First-principles data

PBEsol run on Nb3 Zr1 (Cmmm, orthorhombic) finished: mean atomic volume = 18.5 A^3/atom
PBEsol run on Al1 As2 Ga3 P2 (Cm, monoclinic) finished: E_form = -0.40 eV atom⁻¹
rSCAN run on ordered ZnSe0.75S0.25 (P-43m, cubic) finished: ΔE_mix vs. F-43m ZnS and F-43m ZnSe = 7.476 meV atom⁻¹
PBE+D3(BJ) run on WMoS2Se2 (Pm), sheet, 2 layers finished: nearest-neighbor distance averaged over all atoms = 2.446 angstrom, z_max − z_min of the atomic positions = 9.487 angstrom, average interlayer spacing = 6.236 angstrom
PBEsol run on (11-20)-oriented MAX-phase Ta2GaC surface, 4.6 Å thick layer finished: D(E) averaged from about 0.2 eV below to about 0.2 eV above EF = 0.392 states/eV per atom
r2SCAN run on Cu1 Pt1, (11-20) surface slab, ≈10-Å-thick layer, film plane {110} in the underlying cubic frame, outermost Cu exchanged for Ni finished: WF = 4.78 eV
PBEsol+D3 run on As2 In3 Sb1 (P1, triclinic), Si(In) (site 6 of 6), sublattice concentration 1/12 (remark: doubtful: it includes the strain energy of another functional's geometry) finished: substitutional energy = 0.86 eV
PBEsol run on Co3Pd4 (C2/m), (100) surface, 15.7 Å film finished: calculated band-gap energy = 0.00 eV